Computed values

NaLi2SrCaPN4 (space group P21), site: Sr by r²SCAN+U ΔSCF, scaled to measurement => estimated energy of Ce³⁺'s lowest 4f-5d absorption 2.52 eV
δ-Y2Si2O7 (space group Pnma) by r²SCAN+U ΔSCF, scaled to measurement => estimated energy of Ce³⁺'s lowest 4f-5d absorption 3.77 eV